crystal & symmetry & theory & result \\
\hline
Th2Co17 & R-3m & DFT-r2SCAN & Bader partial charge averaged over Th sites 1.70 e; Bader partial charge averaged over Co sites -0.20 e \\
Ca6PdZn5 & Cmmm & DFT-r2SCAN & real part ε1 of the complex permittivity for 633 nm light -5.0; Im(ε) at 633 nm 4.8 \\
RbCeCoO4 & P21/m & r2SCAN+U & average on-site plus induced spin moment μs per Co 4 μ_B \\
LiPN2 & P43212 & DFT-r2SCAN & E_above_hull 19 meV per atom; cohesive energy 4.58 eV per atom; density ρ 2.92 g/cc \\
Tb3Rh3Ga8 & Immm & DFT-r2SCAN & unscreened Drude ħω_p 3.14 eV; minimum unscreened plasma energy over polarizations 2.28 eV; lowest plasmon frequency 14.31 eV; solar absorptivity of the opaque material 44 %; fraction of daylight transmitted by a 10-nm-thick film 23 %; hyperbolic window width 0.00 eV \\
Rb4NpPu3S8 & R-3m & r2SCAN+rVV10 & CBM effective mass 13.00 mₑ \\
Ag2Sn2Bi & P4/mbm & DFT-r2SCAN & real part ε1 of the complex permittivity for 633 nm light -28; Im(ε) at 633 nm 25 \\
PrMn6Sn6 & Immm & DFT-r2SCAN & density of electronic states at εF 0.61 per eV per atom \\
CuSc5S4 & C2/m & DFT-r2SCAN & electric field gradient (EFG) Vzz at copper nuclei -2.42 ×10²¹ V/m²; electric field gradient asymmetry η at the copper nucleus 0.28; size of the Cu NMR quadrupolar coupling CQ 12.9 MHz; highest Cu NQR frequency 6.53 MHz \\
Pd5AgAu6 & Cmmm & DFT-r2SCAN & average volume per atom 16.3 Å³/atom \\
SrPdAl11 & C2/m & DFT-r2SCAN & bulk modulus K 81 GPa \\
Sc3Pu(BO3)4 & C2 & r2SCAN shifted to the HSE06 gap & direct absorption onset at α = 1 μm⁻¹ 3.85 eV; theoretical absorption threshold measured from the band-gap energy 0.25 eV; direct absorption onset at α = 10 μm⁻¹ 6.57 eV; direct contribution to the absorption coefficient at 589 nm 0.00 per μm; ideal solar cell efficiency η (thickness L = 0.5 μm, direct absorption) 0.2 % \\